DFT results

When TaW4Mo in P-3m1 is calculated with LAK, the atomic volume is 16.8 A^3/atom.